DFT (PBEsol) run on CsTiO6I in P312, neutral Ar interstitial, 27-atom cell finished: computed largest eigenvalue gap in the neighborhood of the Fermi level = 1.863 eV, computed HOMO-LUMO energy gap ΔEHL = 1.863 eV